Computed values

When orthorhombic Li2Y2Ge3 [Cmcm] is calculated with r2SCAN, the ε′(633 nm) is 10 and the imaginary relative permittivity (2nk) at 633 nm is 19.
When rhombohedral Sr2Al2Br [R-3m] is calculated with r2SCAN+rVV10, the ε′(633 nm) is 0.53 and the imaginary relative permittivity (2nk) at 633 nm is 14.
We ran r2SCAN on orthorhombic CaYCu4 [Immm] and found that its ε′(633 nm) is -11 and its imaginary relative permittivity (2nk) at 633 nm is 10.
When trigonal CoAu3Al6 [P3m1] is calculated with r2SCAN, the ε′(633 nm) is 8.1 and the imaginary relative permittivity (2nk) at 633 nm is 24.
We ran r2SCAN on hexagonal EuCuP [P63/mmc] and found that its ε′(633 nm) is 14 and its imaginary relative permittivity (2nk) at 633 nm is 7.6.
When Ba2Ga4SnGe3 [P-4m2] is calculated with r2SCAN, the ε′(633 nm) is 5.1 and the imaginary relative permittivity (2nk) at 633 nm is 20.
We ran r2SCAN on cubic Ta6Ni16Ge7 [Fm-3m] and found that its ε′(633 nm) is -0.58 and its imaginary relative permittivity (2nk) at 633 nm is 27.
We ran r2SCAN+rVV10 on tetragonal Cs3In2I7 [I4/mmm] and found that its ε′(633 nm) is 3.6 and its imaginary relative permittivity (2nk) at 633 nm is 0.23.